Compound	Case	Method	Remark	Result
polar o-phase (Pca21) HfO2 (100) film with 6 layers of metal ions and vacuum on both sides	1×2 surface cell, polar axis c, bare, 1 La and 1 F replacing Hf and O respectively per 51 Å² cell, dopants in the outermost cation layer	PBEsol on r²SCAN+rVV10 geometries	not checked against measurements; the doped film is only metastable	energy of solution of La from hexagonal La2O3 and HF, releasing monoclinic HfO2 and H2O -2.433 eV per La; vacuum-level offset of the doped film minus that of the undoped film (dopant-side face relative to the opposite face) -0.98 eV
a free-standing (-111) film of 6 cation layers cut from monoclinic (P21/c) Hf0.5Zr0.5O2	Hf and Zr in alternate planes, with 2 H2O taken up on each face, doped with 2 La for Hf and 1 O vacancy per 44 Å² cell, dopants in the second cation layer at the face with the higher vacuum level before doping	one-shot HSE06 on r²SCAN+rVV10 orbitals and geometries	not checked against measurements	La dissolution energy from hexagonal-phase La2O3, with monoclinic HfO2 as by-product 0.744 eV per La
a free-standing (-111) film of 6 cation layers cut from monoclinic (P21/c) ZrO2	2×1 cell, bare, doped with 2 La for Zr and 1 O vacancy per 89 Å² cell, dopants in the second cation layer	PBEsol on r²SCAN+rVV10 geometries	not checked against measurements	La dissolution energy from hexagonal-phase La2O3, with monoclinic ZrO2 as by-product 0.682 eV per La; vacuum-level offset of the doped film minus that of the undoped film (dopant-side face relative to the opposite face) -0.17 eV